Computed values

Within GGA-PBEsol, Fe3C (Pnma, orthorhombic) ((100) in-plane biaxial strain of +1.5%) is found to have a longest distance from Fe to its first shell of neighbours of 1.969 Å.

Within rVV10, VFeP2S6 (C2, monoclinic) (3 GPa) is found to have a longest distance from Fe to its first shell of neighbours of 2.650 Å and a change in volume of -6.697 %.

Within r²SCAN, Fe3CoB4 (Pm, monoclinic) (-2% strain applied along the [001] axis) is found to have a longest distance from Fe to its first shell of neighbours of 2.198 Å and a mean transverse strain of 0.562 %.

Within GGA-PBEsol, Fe5Co2 (Fmmm, orthorhombic) ((001) in-plane biaxial strain of +0.8%) is found to have a longest distance from Fe to its first shell of neighbours of 2.442 Å and a strain normal to the (001) plane of -0.578 %.

Within GGA-PBE, Fe5Ni2 (C2/m, monoclinic) ((001) in-plane biaxial strain of +2.4%) is found to have a longest distance from Fe to its first shell of neighbours of 2.928 Å and a strain normal to the (001) plane of -1.631 %.

Within GGA-PBEsol, SrFe2ZrO6 (Imm2, orthorhombic) ((001) in-plane biaxial strain of +1%) is found to have a longest distance from Fe to its first shell of neighbours of 2.097 Å and a strain normal to the (001) plane of -0.764 %.

Within GGA-PBEsol, Fe3Co2Ni7 (Pmm2, orthorhombic) ((001) in-plane biaxial strain of +1.2%) is found to have a longest distance from Fe to its first shell of neighbours of 2.494 Å and a strain normal to the (001) plane of -1.378 %.

Within r²SCAN, berthierite (FeSb2S4) (2 GPa) is found to have a longest distance from Fe to its first shell of neighbours of 2.372 Å and a change in volume of -4.095 %.

MnFe3Co4 (Cm, monoclinic) ((001) in-plane biaxial strain of +2.4%) was studied in GGA-PBEsol, where its longest distance from Fe to its first shell of neighbours equals 2.498 Å and its strain normal to the (001) plane equals -1.786 %.

MoFeNi2P2 (Amm2, orthorhombic) was studied in GGA-PBEsol, where its longest distance from Fe to its first shell of neighbours equals 2.721 Å.

Within GGA-PBEsol, FeTeSe (Pmn21, orthorhombic) (-1.5% strain applied along the [010] axis) is found to have a longest distance from Fe to its first shell of neighbours of 2.474 Å and a mean transverse strain of 0.374 %.

Within GGA-PBE, FeCoB (Ima2, orthorhombic) ((001) in-plane biaxial strain of -1%) is found to have a longest distance from Fe to its first shell of neighbours of 2.690 Å and a strain normal to the (001) plane of 0.813 %.

FeCoPtNi (Pmm2, orthorhombic) (-1.6% strain applied along the [010] axis) was studied in GGA-PBEsol, where its longest distance from Fe to its first shell of neighbours equals 2.630 Å and its mean transverse strain equals 0.661 %.

Within GGA-PBE, Fe2OF3 (Cmcm) (-1% biaxial strain in the (001) plane) (remark: not the ground state) is found to have a longest distance from Fe to its first shell of neighbours of 2.129 Å and a strain normal to the (001) plane of 0.991 %.

Within GGA-PBE, FeCo9 (Amm2) (at 3 GPa) is found to have a longest distance from Fe to its first shell of neighbours of 2.504 Å and a change in volume of -1.383 %.

Within GGA-PBE, Fe3Pt2Ni5 (C2/m, monoclinic) ((001) in-plane biaxial strain of +1.5%) is found to have a longest distance from Fe to its first shell of neighbours of 2.673 Å and a strain normal to the (001) plane of -1.754 %.

Within GGA-PBEsol, FeNiB2 (Amm2, orthorhombic) ((001) in-plane biaxial strain of -1.5%) is found to have a longest distance from Fe to its first shell of neighbours of 2.113 Å and a strain normal to the (001) plane of 1.218 %.

Ni3Fe (C2/m, monoclinic) ((001) in-plane biaxial strain of +0.5%) was studied in GGA-PBE, where its longest distance from Fe to its first shell of neighbours equals 2.520 Å and its strain normal to the (001) plane equals -0.490 %.

CoFe2 (Fmmm, orthorhombic) was studied in GGA-PBE, where its longest distance from Fe to its first shell of neighbours equals 2.480 Å.

Fe5Ni3 (Cmmm) was studied in DFT-LDA (remark: doubtful), where its longest distance from Fe to its first shell of neighbours equals 2.453 Å.

FeCoB2 (Pmn21, orthorhombic) ((010) in-plane biaxial strain of -0.5%) was studied in GGA-PBE, where its longest distance from Fe to its first shell of neighbours equals 2.155 Å and its strain normal to the (010) plane equals 0.600 %.

MnFePt2Ni4 (C2/m, monoclinic) (+2.25% strain applied along the [001] axis) was studied in GGA-PBE, where its longest distance from Fe to its first shell of neighbours equals 2.666 Å and its mean transverse strain equals -0.637 %.

CoFe (Cm, monoclinic) (+1.6% strain applied along the [100] axis) was studied in GGA-PBEsol, where its longest distance from Fe to its first shell of neighbours equals 2.440 Å and its mean transverse strain equals -0.557 %.

Within GGA-PBEsol, MnFe2PdB2 (Cmm2) (+1% biaxial strain in the (100) plane) is found to have a longest distance from Fe to its first shell of neighbours of 2.801 Å and a strain normal to the (100) plane of -0.971 %.

Within GGA-PBEsol, MnFe2Co2 (Fmmm) (+0.75% biaxial strain in the (001) plane) is found to have a longest distance from Fe to its first shell of neighbours of 2.438 Å and a strain normal to the (001) plane of -0.540 %.

Fe7NiB4 (Amm2, orthorhombic) was studied in GGA-PBE, where its longest distance from Fe to its first shell of neighbours equals 2.706 Å.

MnFePtPd (Pmmm, orthorhombic) (2.5 GPa) was studied in GGA-PBEsol, where its longest distance from Fe to its first shell of neighbours equals 2.702 Å and its change in volume equals -1.256 %.

Within GGA-PBEsol, NiFe (C2/m, monoclinic) ((001) in-plane biaxial strain of -0.75%) is found to have a longest distance from Fe to its first shell of neighbours of 2.529 Å and a strain normal to the (001) plane of 0.708 %.

Within GGA-PBEsol, Mn3Fe4Co (C2/m, monoclinic) (+1% strain applied along the [100] axis) is found to have a longest distance from Fe to its first shell of neighbours of 2.420 Å and a mean transverse strain of -0.284 %.

Y3Sc3FeSb2 (Amm2) (-1% uniaxial strain along [010]) was studied in r²SCAN, where its longest distance from Fe to its first shell of neighbours equals 2.909 Å and its mean transverse strain equals 0.269 %.

Within GGA-PBEsol, FeCo2Ga (Cmmm, orthorhombic) ((001) in-plane biaxial strain of +1%) is found to have a longest distance from Fe to its first shell of neighbours of 2.460 Å and a strain normal to the (001) plane of -1.306 %.

FeNi3B3 (Cc, monoclinic) ((001) in-plane biaxial strain of +1.6%) was studied in GGA-PBE, where its longest distance from Fe to its first shell of neighbours equals 2.176 Å and its strain normal to the (001) plane equals -1.386 %.